alpha-Al2O3 in R-3c, C on O's site next to N on O's site, charge +1, spin 1, about C1 symmetry, nucleus: O with 4 Al at 1.84 to 2.00 Å, 2.74 Å from the atom with the most spin by hybrid DFT (HSE06) (remark: the ground state is unsure) -> principal ¹⁷O hyperfine value (smallest in size) -6.13 MHz, principal ¹⁷O hyperfine value (middle in size) -6.24 MHz, principal ¹⁷O hyperfine value (largest in size) -15.0 MHz, core-polarization part of the isotropic ¹⁷O hyperfine coupling 2.10 MHz
monoclinic HfO2, aluminum replacing hafnium (AlHf), charge 0, spin 1/2, about C1 symmetry, nucleus: O with 3 Hf at 2.03 to 2.16 Å, 2.94 Å from the atom with the most spin by hybrid DFT (HSE06) (remark: a lower, rearranged state exists) -> principal ¹⁷O hyperfine value (smallest in size) 0.23 MHz, principal ¹⁷O hyperfine value (middle in size) 0.50 MHz, principal ¹⁷O hyperfine value (largest in size) -12.0 MHz, core-polarization part of the isotropic ¹⁷O hyperfine coupling 3.32 MHz
quartz (SiO2) in P3_221, complex of aluminum replacing silicon and a copper interstitial (Al_Si–Cu_i), charge +1, spin 1/2, about C1 symmetry, nucleus: O with 2 Si at 1.63 to 1.66 Å, 2.4 Å from the atom with the most spin by hybrid DFT (HSE06) -> principal ¹⁷O hyperfine value (smallest in size) -5.83 MHz, principal ¹⁷O hyperfine value (middle in size) -5.90 MHz, principal ¹⁷O hyperfine value (largest in size) -16.5 MHz, core-polarization part of the isotropic ¹⁷O hyperfine coupling 2.35 MHz
cubic In2O3, complex of germanium replacing indium and nitrogen replacing oxygen (GeIn–NO), charge +3, spin 1/2, on the In site with 6 O at a mean 2.19 Å, about C1 symmetry, nucleus: O with 1 Ge at 1.93 Å and 3 In at 2.19 to 2.28 Å, 2.87 Å from the atom with the most spin by hybrid DFT (HSE06) -> principal ¹⁷O hyperfine value (smallest in size) -3.11 MHz, principal ¹⁷O hyperfine value (middle in size) -3.22 MHz, principal ¹⁷O hyperfine value (largest in size) -12.5 MHz, core-polarization part of the isotropic ¹⁷O hyperfine coupling 2.33 MHz
wurtzite ZnO, copper replacing zinc (CuZn), charge 0, spin 1/2, about Cs symmetry, nucleus: O with 3 Zn at 1.96 to 1.97 Å and 1 Cu at 2.01 Å, 2.01 Å from the atom with the most spin by hybrid DFT (HSE06) (remark: its structure isn't quite that of the measured centre) -> principal ¹⁷O hyperfine value (smallest in size) -0.49 MHz, principal ¹⁷O hyperfine value (middle in size) 0.56 MHz, principal ¹⁷O hyperfine value (largest in size) -12.4 MHz, core-polarization part of the isotropic ¹⁷O hyperfine coupling 2.92 MHz
anatase TiO2 in I4_1/amd, copper replacing titanium (CuTi), charge +2, spin 5/2, about Cs symmetry, nucleus: O with 1 Cu at 2.01 Å and 2 Ti at 2.08 to 2.16 Å, 2.01 Å from the atom with the most spin, mean of 2 alike by hybrid DFT (HSE06) (remark: a lower, rearranged state exists) -> principal ¹⁷O hyperfine value (smallest in size) -3.57 MHz, principal ¹⁷O hyperfine value (middle in size) 14.1 MHz, principal ¹⁷O hyperfine value (largest in size) -65.0 MHz, core-polarization part of the isotropic ¹⁷O hyperfine coupling 27.4 MHz
InGaZnO4 (indium gallium zinc oxide) in P2/m, complex of aluminum replacing gallium and a zinc-on-gallium antisite defect (AlGa–ZnGa), Ga and Zn ordered in rows, charge 0, spin 1/2, about Cs symmetry, nucleus: O with 1 Al at 1.93 Å and 3 Zn at 1.99 to 2.00 Å, 2.51 Å from the atom with the most spin by hybrid DFT (HSE06) -> principal ¹⁷O hyperfine value (smallest in size) 1.19 MHz, principal ¹⁷O hyperfine value (middle in size) 1.33 MHz, principal ¹⁷O hyperfine value (largest in size) -54.2 MHz, core-polarization part of the isotropic ¹⁷O hyperfine coupling 15.7 MHz
hafnon (HfSiO4), oxygen monovacancy (VO), charge +1, spin 1/2, about Cs symmetry, nucleus: O with 1 Si at 1.63 Å and 2 Hf at 2.14 to 2.22 Å, 3.47 Å from the atom with the most spin, mean of 2 alike by hybrid DFT (HSE06) (remark: this charge is never the stable one) -> principal ¹⁷O hyperfine value (smallest in size) -3.46 MHz, principal ¹⁷O hyperfine value (middle in size) -3.58 MHz, principal ¹⁷O hyperfine value (largest in size) -11.2 MHz, core-polarization part of the isotropic ¹⁷O hyperfine coupling 1.85 MHz